## heavily carbon-doped AlAs (F-43m, 1.4×10²¹ dopant atoms/cm³ on 6.25% of the arsenic sites), neutral dopants on a regular lattice, r2SCAN cell of the dopant-free crystal, SOC off
TASK on r2SCAN geometries results
remark: the same calculation in HSE06 missed its lab check
optical effective mass (undoped host with as many holes in rigid bands): 0.575 m_e
unscreened plasma energy (undoped host with as many holes in rigid bands): 1.81 eV

## CH₃-terminated Si(111) (one CH₃ per surface Si atom), surface C atom (bonded to 3 H, and to C of the adsorbate; 2.5 Å above the adsorbate-free surface's top heavy atom) beside reacted C2H4 (turned into C3H7 (with CH3 from the slab, on Si)), coverage 0.87 × 10¹⁴ cm⁻²
HSE06 ΔSCF on r2SCAN+rVV10 geometries results
remark: other products may be lower
core-level C 1s binding energy (from the vacuum level of the adsorbate-free surface, calibrated to one measured line): 289.26 eV

## P21/c Hf₀.₅Zr₀.₅O₂ with 3.12% of the cations replaced by Ba, charge-balanced by O vacancies at 1.56% site concentration, on a (001) polar-phase template at 0% epitaxial strain, in its own energetically favored orientation, one Zr₁₆Hf₁₅BaO₆₃ quasirandom configuration
r2SCAN results
remark: not checked against measurements
energy relative to the polar Pca21 film: -32.2 meV per formula unit

## ferroelectric orthorhombic hafnium oxide, C on the O site neighboring an O monovacancy (C_O–V_O), charge +3, spin 1/2, on the O site with 3 Hf at a mean 2.10 Å and the O site with 4 Hf at a mean 2.18 Å, about C1 symmetry, nucleus: O with 4 Hf at 2.12 to 2.32 Å, 2.77 Å from the atom with the most spin
PBEsol on HSE06 geometries results
remark: the electron may be partly the host's own
isotropic ¹⁷O hyperfine coupling a: -12.2 MHz
axial ¹⁷O hyperfine coupling b (A∥ = a + 2b): -5.30 MHz
quadrupole coupling eQVzz/h of ¹⁷O: 0.98 MHz
net spin on the atom (in its Voronoi cell): 0.039 electrons

## the aqueous equilibrium [Fe(H2O)6]³⁺ + C8H4O4²⁻ ⇌ [Fe(C8H4O4)(H2O)4]⁺ + 2 H2O, ligand, in any protonation state: phthalate
r2SCAN-D4/SMD//B3LYP-D4 with 12 explicit outer waters results
remark: the same calculation in ωB97M-V/SMD missed its lab check; the method's mean absolute error on like measurements is 2.9 log units
log10 of the binding constant at 25 °C: 8.6

## the reaction Ru(C6H6)(chd)* → Ru(cyclo[CCHCHCHCHCH])(chd)* + H* on Ru(10-11), chd: 1,3-cyclohexadiene
harmonic transition-state theory on r2SCAN+rVV10//rev-vdW-DF2 results
remark: the same calculation in rev-vdW-DF2 missed its lab check on barriers; an adsorbate's ring lies on the surface, and has nearly left its metal
log10 of the backward rate constant in s⁻¹ (300 °C, per site at unit coverages): -20.7

## near-interfacial H_i defect in the SiO₂-on-4H-SiC(11-20) structure, 6.8 Å into the 4H-SiC from interface 1, bonded to 1 C + 1 Si at charge +1, bonded to 4 Si at charge -1, Fermi level at the VBM of 4H-SiC, against H2 molecules
r2SCAN results
remark: one site in one model; its depth differs with its charge; not checked against measurements
formation energy (charge -1): 3.83 eV

## a-SiO₂ terminated by OH at an areal density of 4.1 nm⁻², band of the bend of OH bonded to Si (mixed with the Si-O stretch of OH bonded to Si; motion of the slab's own bonds; the 3rd highest in wavenumber of 3 such; one mode per cell) at the reacting site before the step (O)2Hf(NEtMe)2* + H2O → (O)2Hf(NEtMe)(OH)* + HNEtMe (earlier: Hf(NEtMe)4 binds at O-H and loses NEtMe as HNEtMe, then the grafted group loses NEtMe as HNEtMe to another O-H), cell covering 1.5 square nanometres
PBEsol results
remark: not checked against measurements; one small patch, and a learned potential made the glass; less sure, as it couples to atoms that were held; rough, from few k-points
infrared intensity (per cell, summed over both in-plane directions): 340 km/mol

## β-gallium oxide, Al on the Ga site neighboring an O monovacancy (Al_Ga–V_O), Ga site with 6 O neighbours at a mean 2.00 Å and O site with 3 Ga neighbours at a mean 1.87 Å, magnetic moment 1 μ_B at q = +1 and 0 μ_B at q = 0, metastable configuration at q = +1
HSE06 results
remark: one charge is never the lowest (negative U); the pair isn't bound at some charges; such values missed their lab check
emission width at 0 K (electron capture at charge +1): 0.54 eV

## amorphous In-Ga-Zn oxide (In:Ga:Zn = 3:2:1), Zn atom (bonded to 4 O at 1.89 to 2.14 Å), defect-free, quenched sample 3
r2SCAN results
remark: such values missed their lab check; a learned potential made the glass
quadrupole coupling C_Q of ⁶⁷Zn: 27.1 MHz
field-gradient asymmetry η: 0.88

## the transition state of the gas-phase ligand exchange TaH3F2 + SiH4 → TaH4F + SiH3F, singlet path
ωB97X-D3(BJ) results
magnitude of the imaginary frequency: 273 cm-1
Ta-Si distance (additional bond between the two reactants): 2.68 Å
Ta-Si Mayer bond order (additional bond between the two reactants): 0.36
Ta-H distance (additional bond between the two reactants): 2.22 Å
Ta-H Mayer bond order (additional bond between the two reactants): 0.17
total Hirshfeld charge on the first reactant's atoms: -0.13 e

## the aqueous cleavage of the In-P bond of In(OH)2(H2O)-PH2 (a cluster model of InP) by OH⁻, no further explicit waters, etchant at 1 mol/L, hydrolysis
PBE0-D3(BJ)/SMD//B3LYP-D4 results
remark: this method missed its lab check; includes the metal's uptake of water; the metal may hold too few waters; with so few waters the separated reactants lie too high, so the etchant seems too reactive
Gibbs energy of the reactant complex relative to the separated reactants (25 °C): -78.8 kJ/mol
Gibbs energy of the first transition state relative to the separated reactants (In-O forms and In-P breaks, 25 °C): 25.4 kJ/mol
Gibbs energy of the intermediate relative to the separated reactants (with the bond broken and no new group other than water on the metal, 25 °C): 18.9 kJ/mol
Gibbs energy of the product complex relative to the separated reactants (25 °C): -38.9 kJ/mol

## diamond-cubic Ge [Fd-3m], Pt on Ge's site, at the measured lattice, charge -1, spin 1/2, about Cs symmetry, nucleus: Ge with 4 Ge at 2.45 Å, 6.26 Å from the atom with the most spin, mean of 2 alike
DD-PBE0 on HSE06 geometries results
remark: sensitive to the k-mesh
net spin on the atom (in its Voronoi cell): 0.011 electrons

## alpha-alumina, La on the Al site neighboring an O monovacancy (La_Al–V_O), charge -1, spin 1/2, about C1 symmetry, nucleus: O with 4 Al at 1.85 to 2.08 Å, 2.95 Å from the atom with the most spin
HSE06 results
isotropic ¹⁷O hyperfine coupling a: -31.0 MHz
axial ¹⁷O hyperfine coupling b (A∥ = a + 2b): -3.80 MHz
quadrupole coupling eQVzz/h of ¹⁷O: 2.02 MHz
field-gradient asymmetry η: 0.64
net spin on the atom (in its Voronoi cell): 0.035 electrons
net s spin on the atom (in its PAW sphere): 0.003 electrons

## cyclo[CCH₂CHCHCCH₂CHCH]_ad + O_ad → cyclo[CCH₂CHCHCCHCHCH]_ad + OH_ad on the (100) surface of Rh
r2SCAN+rVV10//rev-vdW-DF2 results
remark: not checked against measurements
reaction energy (each species adsorbed separately): -0.15 eV

## amorphous indium gallium zinc oxide with an atomic ratio of In:Ga:Zn = 10:1:1, O atom (bonded to 4 In; 3.46 Å from the defect) at an O vacancy (charge +2; the missing O was bonded to 2 In and 1 Zn; nearest metals Zn at 1.9 Å, In at 2.2 Å, In at 2.3 Å, In at 3.2 Å and In at 3.5 Å)
r2SCAN results
remark: not checked against measurements; a learned potential made the glass; without the cell's charged background, about 0.2 eV higher per unit of positive charge; with the core hole its sign may differ
initial-state O 1s binding-energy shift (relative to its element's mean in the defect-free film): 0.13 eV
initial-state O 1s binding-energy shift (relative to the same atom without the defect): 0.32 eV